At the hybrid DFT (HSE06) level, LiNaO$_4$W (I-4) (using the NaLiCrO$_4$ cell parameters) shows a theoretical E$_{gap}$ of 6.85 eV.